Simulation summary

* hexagonal LaHoH₂I₄ (P6̄m2): r²SCAN+rVV10 shifted to the HSE06 gap refractive index at long wavelengths 2.26, electronic permittivity 5.09, refractive index at 589 nm 2.35, birefringence at long wavelengths 0.018, birefringence at 589 nm 0.027, Abbe number 18
* monoclinic Sr₃Ce₂ThP₆ (C2/m): HSE06 calculated band gap 1.09 eV
* MgRuIrO6 (P-31c): HSE06 calculated band gap 0.00 eV
* monoclinic Pd₄CuIn (C2/m): r²SCAN interband ε2 (0.5 eV) 40, interband ε2 (0.75 eV) 28, interband ε2 (1 eV) 26, interband ε2 (1.25 eV) 22, interband ε2 (1.5 eV) 19, interband ε2 (2 eV) 15
* hexagonal LiFeAlH₆ (P6₃): HSE06 calculated band gap 3.50 eV
* TmH2Br (R-3m): r²SCAN+rVV10 (remark: 4f levels left out) energy above hull 0.0 meV/atom, density 7.05 g/cm³
* C9H9NNaO7PS (P-1): r²SCAN+rVV10 hole mass (at 2° from a) 0.98 m_e, hole mass (at 11° from [011]) 10 m_e
* tetragonal Y₅CuAl₄ (P4/mmm): r²SCAN interband ε2 (0.5 eV) 31, interband ε2 (0.75 eV) 26, interband ε2 (1 eV) 23, interband ε2 (1.25 eV) 24, interband ε2 (1.5 eV) 32, interband ε2 (2 eV) 28
* orthorhombic YZr₄N₆ (Cmcm): r²SCAN shear modulus 128 GPa, Young's modulus 320 GPa, Poisson ratio 0.25, density 6.36 g/cm³, hydrostatic bulk modulus 214 GPa, universal anisotropy index 0.25
* tetragonal FePd₅Au₂ (I4/mmm): r²SCAN volume 15.3 Å³ per atom
* Ag3Zn3Ga (P-1): r²SCAN electrons per atom (filled shells, Ga 4p) 2.9, band centre from the Fermi level (filled shells, Ga 4p) -3.67 eV
* Na10Se4S (I4/m): r²SCAN+rVV10 calculated band gap 2.70 eV
* orthorhombic YFe₄Si (Cmmm): r²SCAN mean Bader basin volume (Y) 14.5 Å³, mean Bader basin volume (Fe) 13.8 Å³, mean Bader basin volume (Si) 17.6 Å³
* tetragonal Pd₇AgP₂ (I4/mmm): r²SCAN elastic constant (C11) 217 GPa, elastic constant (C12) 157 GPa, elastic constant (C13) 123 GPa, elastic constant (C33) 237 GPa, elastic constant (C44) 38.6 GPa, elastic constant (C66) 61.7 GPa
* D-type Tm₂S₃: HSE06 (remark: 4f levels left out) calculated band gap 2.30 eV [experiment: Tm2S3 (cubic): band gap = 2.43 eV]
* monoclinic MnSbO₂At (P2₁/m): r²SCAN+rVV10 quadrupole coupling size (Sb) 338 MHz, highest NQR line (Sb) 96.7 MHz, field gradient Vzz (At) 65.8 ×10²¹ V/m², field gradient's asymmetry (At) 0.41
* triclinic Y₄Ti₃O₁₂ (P1̄): r²SCAN mean Bader basin volume (Y) 12.3 Å³, mean Bader basin volume (Ti) 7.6 Å³, mean Bader basin volume (O) 14.0 Å³
* TaAl2 (Pnma): r²SCAN interband ε2 (0.5 eV) 40, interband ε2 (0.75 eV) 31, interband ε2 (1 eV) 26, interband ε2 (1.25 eV) 25, interband ε2 (1.5 eV) 22, interband ε2 (2 eV) 24
* Cs3SrMn2Br9 (P-3m1): r²SCAN+U+rVV10 energy above hull 29 meV/atom, density 4.28 g/cm³
* orthorhombic MgTi₂O₅ (Cmcm): r²SCAN shear modulus 39.0 GPa, Young's modulus 104 GPa, Poisson ratio 0.33, density 3.17 g/cm³, hydrostatic bulk modulus 98.0 GPa, universal anisotropy index 2.6 [experiment: Young's modulus = 250 GPa (298 K), density = 3.58 g/cm³, bulk modulus = 165 GPa (karrooite (pseudobrookite type), ordered cations, K' fixed at 4, high-pressure X-ray diffraction)]
* monoclinic K₂Pb₃F₈ (C2/m): r²SCAN calculated band gap 3.66 eV
* wolframite-type InVO₄ (P2/c): r²SCAN electrons per atom (filled shells, In 5s) 0.5, band centre from the valence band top (filled shells, In 5s) -5.26 eV, electrons per atom (filled shells, In 5p) 0.6, band centre from the valence band top (filled shells, In 5p) -3.76 eV, electrons per atom (filled shells, V 3d) 2.8, band centre from the valence band top (filled shells, V 3d) -3.51 eV
* tetragonal W₃Si₄ (I4/mmm): r²SCAN volume 13.7 Å³ per atom
* orthorhombic LiYb(CN₂)₂ (Pbcn): r²SCAN electrons per atom (filled shells, Yb 5d) 1.3, band centre from the valence band top (filled shells, Yb 5d) -4.52 eV, electrons per atom (filled shells, Yb 4f) 13.1, band centre from the valence band top (filled shells, Yb 4f) -1.69 eV, electrons per atom (filled shells, C 2p) 1.9, band centre from the valence band top (filled shells, C 2p) -5.00 eV
* hexagonal ordered Mg₁.₅Hg₁.₅Pd (P6̄2m): r²SCAN interband ε2 (0.5 eV) 80, interband ε2 (0.75 eV) 88, interband ε2 (1 eV) 77, interband ε2 (1.25 eV) 40, interband ε2 (1.5 eV) 29, interband ε2 (2 eV) 13
* cubic K₂B₆H₆ (Fm3̄m): r²SCAN field gradient's asymmetry (H) 0.00, quadrupole coupling size (H) 0.134 MHz, highest NQR line (H) 0.100 MHz
* monoclinic Cu₂Ga₂Te₃S (C2): r²SCAN+rVV10 electron mass (at 20° from a) 0.11 m_e, electron mass (along b) 0.13 m_e, electron mass (at 20° from the normal to the ab plane) 0.15 m_e
* hexagonal Ba₄Ga₅ (P6₃/mmc): r²SCAN electrons per atom (filled shells, Ba 5p) 5.9, band centre from the Fermi level (filled shells, Ba 5p) -14.37 eV, electrons per atom (filled shells, Ga 4s) 1.3, band centre from the Fermi level (filled shells, Ga 4s) -5.98 eV, electrons per atom (filled shells, Ga 4p) 2.6, band centre from the Fermi level (filled shells, Ga 4p) -2.49 eV
* monoclinic Rh₄Ge₃As (Pm): r²SCAN formation energy -0.58 eV per atom
* VRh2Ir (Amm2): r²SCAN mean Bader basin volume (V) 8.8 Å³, mean Bader basin volume (Rh) 14.5 Å³, mean Bader basin volume (Ir) 16.3 Å³
* monoclinic Zr₆CS₃ (P2₁/c): r²SCAN volume 17.6 Å³ per atom
* SiC (P63mc): r²SCAN electron density of states mass 0.98 m_e, effective density of conduction states at 300 K 2.4e+19 per cm³, distance to the next conduction band 0.00 eV, hole mass 1.4 m_e, hole density of states mass 2.3 m_e, effective density of valence states at 300 K 8.9e+19 per cm³ [experiment: SiC (α, P63mc): hole mass = 1 m_e (weighted average)]